Relaxed structures from a DFT study of these cases:
- tetrakis(dimethylamido)hafnium adsorbed on a full inhibitor layer of 3-hexyne (bound by hexyne + H* → C6H11*; 2.7 per nm²) on amorphous MoO3 with 4.1 OH per nm² (a model of molybdenum's native oxide)
- the reaction O-[C6H11]* + Hf(NMe2)4 → O-Hf(NMe2)3* + [C6H11]NMe2 (Hf(NMe2)4 = tetrakis(dimethylamido)hafnium) at a full inhibitor layer of 3-hexyne (bound by hexyne + H* → C6H11*; 2.7 per nm²) on amorphous MoO3 with 4.1 OH per nm² (a model of molybdenum's native oxide)
- the reaction Hf(NMe2)4 → Hf(NMe2)3* + NMe2* (Hf(NMe2)4 = tetrakis(dimethylamido)hafnium) at a full inhibitor layer of 3-hexyne (bound by hexyne + H* → C6H11*; 2.7 per nm²) on amorphous MoO3 with 4.1 OH per nm² (a model of molybdenum's native oxide)
- the reaction O-H* + Hf(NMe2)4 → O-Hf(NMe2)3* + HNMe2 (Hf(NMe2)4 = tetrakis(dimethylamido)hafnium) at a full inhibitor layer of 3-hexyne (bound by hexyne + H* → C6H11*; 2.7 per nm²) on amorphous MoO3 with 4.1 OH per nm² (a model of molybdenum's native oxide)
- tetrakis(dimethylamido)hafnium adsorbed on a full inhibitor layer of 3-hexyne (bound by hexyne + H* → C6H11*; 2.7 per nm²), less one molecule per cell, on amorphous MoO3 with 4.1 OH per nm² (a model of molybdenum's native oxide)
- the reaction O-H* + Hf(NMe2)4 → O-Hf(NMe2)3* + HNMe2 (Hf(NMe2)4 = tetrakis(dimethylamido)hafnium) at a full inhibitor layer of 3-hexyne (bound by hexyne + H* → C6H11*; 2.7 per nm²), less one molecule per cell, on amorphous MoO3 with 4.1 OH per nm² (a model of molybdenum's native oxide)
- the reaction Hf(NMe2)4 → Hf(NMe2)3* + NMe2* (Hf(NMe2)4 = tetrakis(dimethylamido)hafnium) at a full inhibitor layer of 3-hexyne (bound by hexyne + H* → C6H11*; 2.7 per nm²), less one molecule per cell, on amorphous MoO3 with 4.1 OH per nm² (a model of molybdenum's native oxide)
- the reaction O-[C6H11]* + Hf(NMe2)4 → O-Hf(NMe2)3* + [C6H11]NMe2 (Hf(NMe2)4 = tetrakis(dimethylamido)hafnium) at a full inhibitor layer of 3-hexyne (bound by hexyne + H* → C6H11*; 2.7 per nm²), less one molecule per cell, on amorphous MoO3 with 4.1 OH per nm² (a model of molybdenum's native oxide)

They can include metastable forms and reference structures, such as a clean host or a free molecule. Learned potentials proposed many of the starting structures, and made any amorphous part.

A slab (C26H60HfMo24N4O75), relaxed in r2SCAN+rVV10 with the first 43 atoms held:
190
Lattice="13 0 0 -6.5 11.2583 0 0 0 32.5" pbc="T T F"
O -2.151 4.494 6
O -0.95 9.185 7.229
O 8.567 1.091 7.396
Mo -2.117 4.834 7.626
O -1.539 6.527 7.747
O 6.435 5.624 7.984
O 9.152 5.327 8.115
O -0.499 4.087 8.322
O 10.257 3.019 8.43
O 5.813 8.746 8.506
O 2.169 2.164 8.592
O 3.189 4.625 8.637
Mo -1.074 8.255 8.609
O 0.763 7.199 8.722
Mo 8.963 1.84 8.828
O 2.924 8.847 8.979
O 7.749 3.328 9.081
Mo 7.602 5.463 9.164
O -2.623 8.65 9.317
O 4.824 2.537 9.488
Mo 2.947 3.269 9.6
O 0.022 9.267 9.84
O 9.829 0.616 9.915
O -0.38 1.605 9.937
O 7.693 7.056 9.885
Mo 1.635 8.255 9.87
Mo -0.291 3.282 9.985
O -5.095 9.765 10.029
O 7.378 1.193 10.089
Mo 6.277 8.704 10.109
O -2.503 11.09 10.23
Mo 6.331 2.698 10.397
O 1.331 3.843 10.587
O 6.424 4.612 10.554
O -1.199 6.78 10.633
O 5.244 7.024 10.683
O 5.21 9.742 10.908
Mo -3.538 9.984 10.949
O 9.081 5.018 10.977
O -1.529 3.874 11.064
O 2.178 7.141 11.236
O 3.85 4.557 11.278
O 2.118 9.838 11.312
O 3.02 2.048 11.439
Mo 9.022 0.253 11.62
O 9.054 2.452 11.689
Mo 4.899 5.768 11.896
O 5.958 2.436 12.049
O -2.708 8.588 11.988
Mo 9.661 4.031 12.279
Mo -1.507 7.224 12.258
O -4.092 10.891 12.353
O 7.173 8.331 12.497
O 10.3 0.205 12.695
O 7.521 0.514 12.805
O 0.147 7.757 12.78
O -2.119 5.727 12.936
O 0.832 2.018 13.044
O 6.122 5.123 13.046
Mo 2.727 1.7 13.118
O 3.92 6.709 13.085
Mo 1.987 7.178 13.214
O 11.058 3.064 13.497
O 4.538 0.731 13.559
O 8.621 4.392 13.639
Mo 6.26 1.158 13.942
O 3.298 3.09 13.872
O 1.531 5.748 13.976
Mo 7.129 8.372 14.231
Mo -0.54 2.291 14.283
O 2.262 8.407 14.38
O -1.926 7.94 14.458
O 6.509 2.821 14.605
O 5.774 9.356 14.804
H -2.287 10.741 14.828
O 2.174 0.756 14.912
Mo 6.624 4.733 14.944
O 6.989 6.711 14.852
O -4.38 8.997 14.975
O 11.989 0.798 15.069
H 9.924 4.45 15.129
H 2.951 9.666 15.137
O 6.57 0.18 15.275
O 0.038 3.325 15.483
O 3.412 10.408 15.62
O 5.125 4.898 15.668
O -2.437 10.422 15.741
O 10.302 4.391 16.023
Mo -2.534 8.339 16.014
H 2.81 6.507 16.133
O 7.734 4.619 16.278
H 0.116 5.979 16.404
Mo 5.039 10.445 16.446
H 1.88 4.187 16.464
Mo -4.247 11.138 16.466
O -3.394 6.928 16.555
O -5.973 10.71 16.746
C 0.81 6.695 16.84
C 2.232 6.249 17.028
O -0.983 8.208 16.979
C 0.351 7.917 17.147
H 0.898 9.946 17.066
H 5.606 1.877 17.167
H 7.38 1.968 17.259
H 3.418 4.458 17.273
C 2.369 4.745 17.261
O 4.986 9.036 17.368
O -3.585 9.505 17.516
O 2.608 1.06 17.616
Mo 9.47 4.931 17.611
H 2.186 8.872 17.58
H -0.825 3.982 17.681
C 1.12 9.075 17.691
O 11.209 0.444 17.754
C 6.48 1.698 17.813
H 2.698 6.807 17.846
H 6.508 0.616 18.003
H 1.929 4.434 18.211
O 9.112 3.367 18.342
H 7.354 8.231 18.289
H 5.333 5.646 18.367
O 8.162 5.74 18.543
C -0.903 4.511 18.633
N -2.012 5.443 18.639
H 0.424 1.211 18.756
H 0.031 5.049 18.805
C -3.94 9.284 18.842
C 11.38 0.892 19.032
N 6.377 2.446 19.046
H 9.268 0.914 19.129
C 7.964 8.578 19.117
C 0.779 9.375 19.15
H 4.297 2.076 19.236
H -2.194 10.388 19.24
H -0.299 9.462 19.284
H -1.057 3.77 19.425
H 3.945 5.394 19.432
C 4.963 5.808 19.386
H -1.061 7.125 19.427
C -0.405 1.268 19.455
H 4.885 6.897 19.527
H 1.228 10.316 19.467
C -1.919 6.479 19.639
H -2.831 7.074 19.641
Hf 7.399 4.082 19.666
C 10.107 0.9 19.828
C 5.23 2.004 19.815
H 1.143 8.583 19.81
C -2.981 9.904 19.823
H 5.352 0.95 20.107
H 2.412 0.461 20.166
H 5.471 8.861 20.188
H 3.534 10.026 20.244
H 1.879 2.473 20.331
H 10.045 1.841 20.382
N 5.826 5.187 20.37
H -2.494 9.123 20.418
H 7.246 7.152 20.496
C 7.51 8.215 20.49
H 0.701 3.739 20.625
H -1.77 6.033 20.632
H 5.111 2.594 20.728
C -3.616 10.934 20.753
C 3.494 10.973 20.785
C -0.097 1.715 20.853
C 6.278 9.019 20.903
H 6.491 10.087 20.907
C 1.025 2.753 20.951
H -4.685 8.354 21.217
H -1.002 2.09 21.343
H 2.549 11.01 21.329
H 3.641 0.135 21.392
H 0.207 0.841 21.444
H -4.372 10.487 21.397
N 8.221 3.648 21.462
H 8.978 5.609 21.488
H 4.306 10.975 21.514
C 5.304 5.345 21.704
H 7.541 1.696 21.763
H 4.307 4.883 21.806
H 5.92 8.727 21.893
H 1.374 2.842 21.981
H 5.187 6.405 21.977
C 8.957 4.709 22.114
C 8.094 2.475 22.291
H 10.001 4.422 22.321
H 5.968 4.876 22.433
H 9.076 2.062 22.571
H 8.498 4.996 23.073
H 7.561 2.7 23.229

A slab (C18H36Mo24O75), relaxed in r2SCAN+rVV10 with the first 43 atoms held:
153
Lattice="13 0 0 -6.5 11.2583 0 0 0 30" pbc="T T F"
O -2.151 4.494 6
O -0.95 9.185 7.229
O 8.567 1.091 7.396
Mo -2.117 4.834 7.626
O -1.539 6.527 7.747
O 6.435 5.624 7.984
O 9.152 5.327 8.115
O -0.499 4.087 8.322
O 10.257 3.019 8.43
O 5.813 8.746 8.506
O 2.169 2.164 8.592
O 3.189 4.625 8.637
Mo -1.074 8.255 8.609
O 0.763 7.199 8.722
Mo 8.963 1.84 8.828
O 2.924 8.847 8.979
O 7.749 3.328 9.081
Mo 7.602 5.463 9.164
O -2.623 8.65 9.317
O 4.824 2.537 9.488
Mo 2.947 3.269 9.6
O 0.022 9.267 9.84
O 9.829 0.616 9.915
O -0.38 1.605 9.937
O 7.693 7.056 9.885
Mo 1.635 8.255 9.87
Mo -0.291 3.282 9.985
O -5.095 9.765 10.029
O 7.378 1.193 10.089
Mo 6.277 8.704 10.109
O -2.503 11.09 10.23
Mo 6.331 2.698 10.397
O 1.331 3.843 10.587
O 6.424 4.612 10.554
O -1.199 6.78 10.633
O 5.244 7.024 10.683
O 5.21 9.742 10.908
Mo -3.538 9.984 10.949
O 9.081 5.018 10.977
O -1.529 3.874 11.064
O 2.178 7.141 11.236
O 3.85 4.557 11.278
O 2.118 9.838 11.312
O 3.047 2.05 11.448
Mo 9.009 0.255 11.624
O 9.047 2.463 11.745
Mo 4.912 5.756 11.881
O -2.71 8.589 11.971
O 5.97 2.438 12.052
Mo 9.678 4.044 12.295
Mo -1.483 7.262 12.25
O 7.146 8.245 12.355
O -4.085 10.891 12.353
O 10.316 0.206 12.655
O 0.174 7.777 12.752
O 7.526 0.503 12.859
O 0.856 2.02 12.998
O -2.084 5.762 12.952
Mo 2.742 1.699 13.13
O 6.117 5.071 13.059
O 3.922 6.666 13.084
Mo 1.975 7.088 13.209
O 11.145 3.154 13.487
O 4.566 0.744 13.601
O 8.688 4.457 13.682
O 3.307 3.093 13.881
O 1.464 5.628 13.874
Mo 6.276 1.187 13.989
Mo 7.053 8.375 14.085
Mo -0.509 2.249 14.253
O -1.869 8.076 14.402
O 2.207 8.235 14.457
O 6.536 2.882 14.616
H -1.65 5.249 14.615
O 5.677 9.368 14.552
O 6.877 6.741 14.8
O -4.457 9.032 14.775
O 2.153 0.745 14.896
O 11.945 0.714 14.879
Mo 6.578 4.78 14.934
H -2.284 10.708 14.938
H 2.823 9.617 15.01
O 6.556 0.274 15.369
O 3.261 10.441 15.352
O 0.137 3.112 15.546
O -1.668 5.164 15.587
O 5.117 4.901 15.722
O -2.518 10.344 15.812
Mo -2.672 8.245 15.919
O -3.621 6.794 16.047
O 9.786 2.914 16.158
H 2.612 6.298 16.233
Mo 4.884 10.394 16.217
O 7.781 4.715 16.271
Mo 9.769 4.592 16.427
Mo -4.377 11.051 16.417
H 0.116 5.929 16.64
O -6.111 10.646 16.613
C 0.716 6.744 17.038
O -1.273 7.964 17.042
O 4.772 8.921 17.02
H 0.49 9.958 17.063
C 2.169 6.462 17.222
C 0.087 7.897 17.292
O -3.874 9.273 17.376
O 11.005 0.355 17.514
H 7.634 7.202 17.466
O 2.461 0.889 17.643
H 1.863 4.352 17.632
H 2.699 7.313 17.654
C 0.615 9.185 17.828
H 1.688 9.073 17.996
H -0.602 2.343 18.139
O 10.09 4.793 18.07
H 3.462 4.949 18.077
C 2.402 5.202 18.057
H 5.408 6.296 18.41
C 7.754 7.669 18.438
C -4.512 8.778 18.519
C 10.829 1.075 18.642
H 8.809 0.537 18.846
C 11.643 2.111 18.887
H -1.165 9.728 18.942
H 2.061 5.343 19.084
C -0.094 9.616 19.113
H -0.398 4.669 19.301
H 3.692 9.727 19.305
C 5.607 6.77 19.374
H 5.089 7.73 19.371
H -5.824 11.103 19.355
C 9.699 0.578 19.484
H 0.288 10.577 19.462
C 7.11 6.96 19.582
H -3.445 10.291 19.556
H 7.58 5.972 19.668
C -4.282 9.615 19.745
H 0.048 8.878 19.905
C -1.405 2.947 20.128
H 0.683 3.52 20.092
C -5.519 10.421 20.15
C 3.47 10.457 20.086
H 10.622 3.446 20.192
C -0.299 3.992 20.151
H 5.178 6.142 20.156
H 9.5 1.309 20.269
H 6.641 9.756 20.356
H 7.3 7.477 20.525
H -3.98 8.963 20.569
H 2.601 10.102 20.643
H 4.323 10.49 20.766
H 11.668 2.303 21.013
H -5.319 11.014 21.045
H -0.337 4.589 21.064

A slab (C18H36Mo24O75), relaxed in r2SCAN+rVV10 with the first 43 atoms held:
153
Lattice="13 0 0 -6.5 11.2583 0 0 0 30" pbc="T T F"
O -2.151 4.494 6
O -0.95 9.185 7.229
O 8.567 1.091 7.396
Mo -2.117 4.834 7.626
O -1.539 6.527 7.747
O 6.435 5.624 7.984
O 9.152 5.327 8.115
O -0.499 4.087 8.322
O 10.257 3.019 8.43
O 5.813 8.746 8.506
O 2.169 2.164 8.592
O 3.189 4.625 8.637
Mo -1.074 8.255 8.609
O 0.763 7.199 8.722
Mo 8.963 1.84 8.828
O 2.924 8.847 8.979
O 7.749 3.328 9.081
Mo 7.602 5.463 9.164
O -2.623 8.65 9.317
O 4.824 2.537 9.488
Mo 2.947 3.269 9.6
O 0.022 9.267 9.84
O 9.829 0.616 9.915
O -0.38 1.605 9.937
O 7.693 7.056 9.885
Mo 1.635 8.255 9.87
Mo -0.291 3.282 9.985
O -5.095 9.765 10.029
O 7.378 1.193 10.089
Mo 6.277 8.704 10.109
O -2.503 11.09 10.23
Mo 6.331 2.698 10.397
O 1.331 3.843 10.587
O 6.424 4.612 10.554
O -1.199 6.78 10.633
O 5.244 7.024 10.683
O 5.21 9.742 10.908
Mo -3.538 9.984 10.949
O 9.081 5.018 10.977
O -1.529 3.874 11.064
O 2.178 7.141 11.236
O 3.85 4.557 11.278
O 2.118 9.838 11.312
O 3.036 2.049 11.453
Mo 9.02 0.255 11.626
O 9.062 2.453 11.722
Mo 4.908 5.759 11.886
O -2.706 8.594 11.986
O 5.97 2.44 12.053
Mo 9.658 4.046 12.294
Mo -1.502 7.235 12.255
O 7.164 8.28 12.374
O -4.087 10.89 12.355
O 10.317 0.203 12.673
O 7.529 0.508 12.846
O 0.164 7.733 12.769
O 0.839 2.004 13.022
O -2.14 5.761 12.952
Mo 2.744 1.695 13.133
O 6.103 5.079 13.067
O 3.932 6.693 13.079
Mo 1.99 7.143 13.211
O 11.106 3.116 13.486
O 4.556 0.754 13.606
O 8.6 4.425 13.625
O 3.285 3.098 13.882
Mo 6.282 1.176 13.986
O 1.535 5.719 13.989
Mo 7.105 8.39 14.105
Mo -0.516 2.308 14.258
O -1.836 8.048 14.447
O 2.245 8.377 14.367
O 6.56 2.853 14.633
O 5.773 9.435 14.619
O 6.912 6.757 14.79
O -4.373 8.981 14.795
O 2.167 0.752 14.919
Mo 6.655 4.763 14.925
H -2.26 10.728 14.948
O 11.99 0.826 15.022
H 2.894 9.68 15.028
O 6.566 0.23 15.341
O 3.356 10.465 15.427
O 0.129 3.33 15.466
O 5.206 4.892 15.74
O -2.481 10.37 15.829
H -0.784 4.595 16
Mo -2.626 8.266 15.95
H 0.493 6.713 16.108
O 7.867 4.739 16.23
O -3.508 6.758 16.195
O 9.965 3.072 16.263
O -1.436 5.277 16.289
Mo 4.968 10.39 16.299
Mo -4.315 11.082 16.449
H 2.93 7.156 16.485
Mo 9.839 4.697 16.737
O -6.049 10.685 16.679
H 2.115 4.824 16.969
C 0.881 7.253 16.965
O -1.256 8.147 17.131
O 4.854 8.903 17.077
C 2.287 6.96 17.349
H 7.327 7.475 17.266
O -3.861 9.284 17.384
O 11.084 0.314 17.638
C 0.025 8.056 17.61
O 2.556 0.933 17.656
H 0.015 1.912 17.66
C 2.458 5.493 17.761
H 1.049 10.646 17.798
H 3.508 5.271 17.955
H -0.699 10.69 17.987
H 2.635 7.622 18.144
H 6.051 5.491 18.212
C 7.483 7.847 18.274
C -0.726 2.157 18.415
O 9.761 4.7 18.426
C 11.19 1.371 18.485
C -4.595 8.79 18.468
C 0.231 10.401 18.479
H -0.248 4.193 18.647
H 1.885 5.278 18.664
H 9.116 1.553 18.782
C 0.236 8.908 18.817
C 6.466 5.741 19.191
C -0.414 3.319 19.29
H 7.429 5.237 19.284
C 6.619 7.254 19.339
H 5.626 7.717 19.27
H 1.18 8.625 19.285
C 10.014 1.455 19.402
H 0.34 11 19.384
H 1.692 2.807 19.494
H -0.56 8.685 19.536
H -5.483 11.252 19.492
H -3.31 9.985 19.655
H 3.311 10.571 19.706
C -4.265 9.466 19.767
H -1.257 3.57 19.933
H 10.088 2.366 19.993
H 5.791 5.343 19.951
C 0.845 3.074 20.128
C -5.348 10.451 20.218
C 9.895 0.224 20.301
H 7.008 7.499 20.331
H 6.694 9.943 20.337
H -4.122 8.701 20.535
H 1.11 3.967 20.697
H 0.684 2.256 20.832
H 10.771 0.127 20.945
H 9.01 0.295 20.936
H -5.079 10.905 21.174

A slab (C26H60HfMo24N4O75), relaxed in r2SCAN+rVV10 with the first 43 atoms held:
190
Lattice="13 0 0 -6.5 11.2583 0 0 0 32.5" pbc="T T F"
O -2.151 4.494 6
O -0.95 9.185 7.229
O 8.567 1.091 7.396
Mo -2.117 4.834 7.626
O -1.539 6.527 7.747
O 6.435 5.624 7.984
O 9.152 5.327 8.115
O -0.499 4.087 8.322
O 10.257 3.019 8.43
O 5.813 8.746 8.506
O 2.169 2.164 8.592
O 3.189 4.625 8.637
Mo -1.074 8.255 8.609
O 0.763 7.199 8.722
Mo 8.963 1.84 8.828
O 2.924 8.847 8.979
O 7.749 3.328 9.081
Mo 7.602 5.463 9.164
O -2.623 8.65 9.317
O 4.824 2.537 9.488
Mo 2.947 3.269 9.6
O 0.022 9.267 9.84
O 9.829 0.616 9.915
O -0.38 1.605 9.937
O 7.693 7.056 9.885
Mo 1.635 8.255 9.87
Mo -0.291 3.282 9.985
O -5.095 9.765 10.029
O 7.378 1.193 10.089
Mo 6.277 8.704 10.109
O -2.503 11.09 10.23
Mo 6.331 2.698 10.397
O 1.331 3.843 10.587
O 6.424 4.612 10.554
O -1.199 6.78 10.633
O 5.244 7.024 10.683
O 5.21 9.742 10.908
Mo -3.538 9.984 10.949
O 9.081 5.018 10.977
O -1.529 3.874 11.064
O 2.178 7.141 11.236
O 3.85 4.557 11.278
O 2.118 9.838 11.312
O 3.006 2.071 11.463
Mo 9.005 0.259 11.627
O 9.074 2.452 11.692
Mo 4.921 5.748 11.889
O 6.003 2.459 12.058
O -2.626 8.67 12.088
Mo -1.504 7.244 12.237
Mo 9.664 4.032 12.28
O 7.314 8.308 12.294
O -4.108 10.909 12.322
O 10.34 0.221 12.621
O 7.558 0.528 12.917
O 0.114 7.703 12.874
O -2.217 5.849 13.013
Mo 2.741 1.703 13.144
O 0.821 1.963 13.105
O 6.091 5.088 13.086
O 3.915 6.667 13.083
Mo 1.978 7.022 13.21
O 4.56 0.841 13.502
O 11.116 3.185 13.484
O 8.579 4.371 13.596
O 1.49 5.531 13.82
O 3.235 3.118 13.905
Mo 6.251 1.197 14.003
Mo 7.201 8.402 14.029
Mo -0.567 2.297 14.29
O 2.183 8.137 14.492
O 5.746 9.327 14.469
O 6.566 2.853 14.66
O 7.184 6.726 14.722
O -4.424 9.186 14.734
O 2.28 0.658 14.92
O 11.861 0.797 14.949
Mo 6.823 4.806 14.934
H 2.802 9.568 14.875
O 3.296 10.398 15.117
O 6.364 0.204 15.374
O 0.077 3.234 15.563
O 5.407 4.99 15.803
O -1.203 8.082 15.82
H -1.797 10.51 15.807
Mo 4.852 10.239 16.084
H 3.037 4.333 16.208
O 8.054 4.699 16.217
O 10.103 3.063 16.311
H -0.646 4.512 16.342
H 1.369 6.121 16.338
O -2.509 10.194 16.392
Mo -4.427 10.959 16.405
O 6.808 10.612 16.507
O -3.342 6.68 16.694
H 1.831 8.565 16.701
O -1.243 5.147 16.808
O 4.62 8.728 16.781
Mo 9.967 4.624 16.974
Mo -2.442 8.198 16.966
H 2.845 6.715 17.078
C 2.594 4.564 17.175
C 2.038 5.988 17.197
H 7.439 7.077 17.188
H 0.362 9.254 17.336
H 1.849 10.207 17.345
H 1.8 3.836 17.355
O 10.896 0.061 17.505
O -4.254 9.164 17.521
C 1.438 9.206 17.484
O 2.293 0.846 17.623
H -0.035 1.476 17.846
H 3.362 4.429 17.943
C 7.115 7.565 18.102
H 4.977 0.813 18.205
H 6.589 4.826 18.174
H 5.14 6.842 18.272
C 11.006 1.056 18.415
C 1.258 6.221 18.449
C 7.735 8.713 18.392
H -0.172 10.952 18.4
C -0.84 1.725 18.529
H 8.908 0.986 18.58
O 9.717 4.45 18.644
O -1.686 8.171 18.565
H 0.715 5.343 18.774
C 5.644 0.347 18.942
C 6.063 6.822 18.864
C 1.787 8.663 18.864
H -0.478 3.74 19.016
H 2.879 8.593 18.958
C 6.443 5.36 19.114
H -5.342 10.686 19.096
C 9.755 1.247 19.219
C 1.154 7.332 19.175
H 6.238 1.156 19.399
H 9.65 2.307 19.455
C -0.552 2.778 19.54
C -5.441 9.684 19.522
H 1.593 2.475 19.557
H 1.476 9.39 19.629
H 5.395 9.589 19.64
H 5.647 4.853 19.664
H 7.368 5.275 19.687
H -1.078 5.955 19.837
H 5.836 7.302 19.812
H 3.23 0.91 19.901
N -1.608 10.877 19.943
H -3.267 6.678 20.018
H -1.377 2.881 20.249
H -4.577 9.583 20.19
C 0.765 2.5 20.267
C 6.255 9.65 20.31
H 3.368 10.612 20.288
N 0.404 7.341 20.438
C 9.729 0.414 20.5
C 3.95 0.494 20.615
Hf -1.335 8.981 20.581
C -0.398 6.124 20.671
H 0.733 1.532 20.773
H 0.244 5.247 20.79
H 8.254 7.233 20.788
H 6.16 10.574 20.884
H 8.775 0.536 21.016
H 0.983 3.261 21.019
C -3.682 7.03 20.963
H 6.202 8.821 21.015
H 4.465 1.337 21.102
H 10.525 0.723 21.181
H 2.116 6.603 21.428
H -3.109 11.214 21.384
C 1.407 7.431 21.534
N -3 8.216 21.456
H 1.942 8.378 21.48
H -0.971 6.258 21.592
H 6.571 0.257 21.735
H 9.378 6.203 21.688
H -4.715 9.026 22.387
N -0.585 9.636 22.398
H 0.907 7.368 22.494
C -3.681 8.735 22.624
C 0.068 10.907 22.638
H -3.163 9.607 23.022
H 1.112 10.776 22.968
H 6.058 0.217 23.432
H -3.738 7.978 23.421
H -1.126 7.923 23.502
C -0.635 8.89 23.638
H 0.367 8.711 24.06
H -1.198 9.439 24.41

A slab (C18H43HfMo24N3O75), relaxed in r2SCAN+rVV10 with the first 43 atoms held:
164
Lattice="13 0 0 -6.5 11.2583 0 0 0 32.5" pbc="T T F"
O -2.151 4.494 6
O -0.95 9.185 7.229
O 8.567 1.091 7.396
Mo -2.117 4.834 7.626
O -1.539 6.527 7.747
O 6.435 5.624 7.984
O 9.152 5.327 8.115
O -0.499 4.087 8.322
O 10.257 3.019 8.43
O 5.813 8.746 8.506
O 2.169 2.164 8.592
O 3.189 4.625 8.637
Mo -1.074 8.255 8.609
O 0.763 7.199 8.722
Mo 8.963 1.84 8.828
O 2.924 8.847 8.979
O 7.749 3.328 9.081
Mo 7.602 5.463 9.164
O -2.623 8.65 9.317
O 4.824 2.537 9.488
Mo 2.947 3.269 9.6
O 0.022 9.267 9.84
O 9.829 0.616 9.915
O -0.38 1.605 9.937
O 7.693 7.056 9.885
Mo 1.635 8.255 9.87
Mo -0.291 3.282 9.985
O -5.095 9.765 10.029
O 7.378 1.193 10.089
Mo 6.277 8.704 10.109
O -2.503 11.09 10.23
Mo 6.331 2.698 10.397
O 1.331 3.843 10.587
O 6.424 4.612 10.554
O -1.199 6.78 10.633
O 5.244 7.024 10.683
O 5.21 9.742 10.908
Mo -3.538 9.984 10.949
O 9.081 5.018 10.977
O -1.529 3.874 11.064
O 2.178 7.141 11.236
O 3.85 4.557 11.278
O 2.118 9.838 11.312
O 3.023 2.055 11.451
Mo 9.024 0.255 11.625
O 9.055 2.452 11.715
Mo 4.896 5.768 11.89
O -2.728 8.577 11.969
O 5.978 2.439 12.054
Mo 9.656 4.043 12.294
Mo -1.504 7.233 12.257
O -4.102 10.871 12.36
O 7.16 8.304 12.497
O 10.325 0.199 12.669
O 0.161 7.76 12.756
O 7.544 0.504 12.868
O -2.126 5.746 12.939
O 0.822 1.889 13.025
Mo 2.738 1.656 13.12
O 6.114 5.103 13.062
O 3.923 6.697 13.08
Mo 1.982 7.189 13.221
O 4.545 0.769 13.496
O 11.094 3.08 13.469
O 8.611 4.415 13.638
Mo 6.24 1.163 13.944
O 3.213 3.059 13.914
O 1.532 5.787 14.033
Mo -0.523 2.279 14.238
Mo 7.06 8.407 14.218
O 2.277 8.451 14.34
O -1.863 8.037 14.409
O 6.499 2.819 14.62
O 5.698 9.418 14.677
Mo 6.578 4.745 14.921
O 6.846 6.769 14.868
O 2.254 0.648 14.962
O -4.426 9.062 15.007
H 2.912 9.77 15.03
O 12.01 0.834 15.091
O 6.42 0.184 15.327
O 0.165 3.347 15.376
O 3.347 10.554 15.462
O 5.124 4.856 15.722
H -1.702 10.74 15.673
H -0.84 4.591 15.809
Mo -2.762 8.099 15.873
O -3.656 6.605 15.959
O -1.564 5.21 16.055
O 9.914 2.914 16.232
O 7.797 4.629 16.237
O -2.349 10.304 16.262
Mo 4.934 10.444 16.38
Mo -4.338 11.018 16.494
Mo 9.768 4.563 16.607
H 1.736 8.587 16.714
O -6.073 10.613 16.698
O -1.582 7.952 17.156
O 4.74 8.974 17.171
H 1.749 11.198 17.189
H 5.637 1.257 17.319
H 0.07 1.976 17.423
H 7.533 7.245 17.356
O 11.115 0.406 17.715
O 2.414 0.916 17.684
H 0.641 7.616 17.707
C 1.293 8.489 17.713
O -3.862 9.265 17.651
N 0.568 9.689 18.091
H 4.409 2.223 18.158
C -0.603 2.296 18.209
H -0.225 4.372 18.235
H 6.129 5.259 18.218
C 1.454 10.825 18.181
C 5.265 1.553 18.303
O 9.774 4.679 18.296
C 7.457 7.72 18.329
C 11.313 1.541 18.443
H 2.12 8.307 18.414
Hf -1.449 9.738 18.387
C -4.78 8.781 18.594
H 7.483 0.38 18.73
H 2.375 10.542 18.704
H 6.062 2.137 18.787
H 1.932 3.228 18.775
C -0.214 3.532 18.943
H 9.28 1.673 18.95
N 4.907 0.392 19.104
H 5.485 7.494 19.08
C 6.46 5.583 19.207
C 6.489 7.108 19.294
H -6.112 11.206 19.31
H 7.45 5.158 19.383
H -2.843 7.056 19.391
C 10.242 1.759 19.461
C 1.188 3.425 19.548
H -0.944 3.776 19.716
H 10.304 2.785 19.819
H 5.767 5.167 19.941
C -4.8 9.568 19.873
H -3.922 10.215 19.903
H 6.041 9.811 19.979
H 1.458 4.353 20.056
N -1.562 8.586 20.066
C 6.944 10.418 20.059
C -2.212 7.307 20.243
H 3.534 1.434 20.321
H 1.238 2.608 20.271
H 6.727 7.42 20.315
H 3.84 11.002 20.286
C 4.438 0.814 20.408
H -1.47 6.502 20.351
C 10.317 0.778 20.631
H -4.697 8.872 20.711
H 5.199 1.417 20.927
H -0.188 9.863 21.02
H -6.05 10.892 21.043
H -2.296 11.213 21.039
H -2.836 7.295 21.149
H 11.218 0.951 21.222
C -0.71 8.918 21.189
H 9.451 0.895 21.285
H 0.051 8.14 21.35
H -1.29 9.01 22.119
